formula	system	theory	remark	activation energy of the vacancy hop relative to Cu's own (barrier difference less binding) [eV]
Sb atom occupying an Cu site in amorphous Cu50Zr50	averaged over sites	PBEsol on r²SCAN geometries	the same calculation in r2SCAN missed its lab check; a learned potential made the glass; only 1 site gave a value; sites were chosen for an easy hop of the host's atom	-0.06
Pd atom occupying an Cu site in amorphous Cu50Zr50	averaged over sites	RPBE on r²SCAN geometries	the same calculation in r2SCAN missed its lab check; a learned potential made the glass; some hops end in hardly any well; sites were chosen for an easy hop of the host's atom	-0.18
Bi on Cu's site in amorphous Cu50Ta50	mean over sites	PBEsol on r²SCAN geometries	the same calculation in r2SCAN missed its lab check; a learned potential made the glass; only 1 site gave a value; sites were chosen for an easy hop of the host's atom	-0.36